First-principles data

alpha-SnO (P4/nmm), F on O's site next to K on Sn's site, charge 0
functional: r2SCAN meta-GGA
remark: such values missed their lab check, which had only other elements
initial-state Sn 3d binding-energy shift from the perfect crystal (one atom 2.9 Å from the defect's centre): 0.07 eV
initial-state Sn 3d binding-energy shift from the perfect crystal (one atom 3.0 Å from the defect's centre, the lower in value of 2 sorts there): 0.03 eV
initial-state Sn 3d binding-energy shift from the perfect crystal (one atom 3.0 Å from the defect's centre, the higher in value of 2 sorts there): 0.17 eV
initial-state Sn 3d binding-energy shift from the perfect crystal (mean over 2 atoms 3.8 Å from the defect's centre): 0.04 eV
initial-state Sn 3d binding-energy shift from the perfect crystal (mean over 2 atoms 3.9 Å from the defect's centre): -0.22 eV
initial-state Sn 3d binding-energy shift from the perfect crystal (mean over 2 atoms 4.7 Å from the defect's centre): 0.04 eV